Calculated properties

Compound	Space group	Case	Method	Volume [Å³ per atom]
TiAg4Te4	I-42m	-	GGA-PBEsol	28.0
ZnLa3O	Pm-3m	-	HSE	25.5
Zn2Ca2SrBaTe6	Amm2	-	HSE	33.0
Cr3Sr2As2O2	I-4m2	biaxial ε_∥ = -2%, (001) plane	GGA-PBEsol	15.9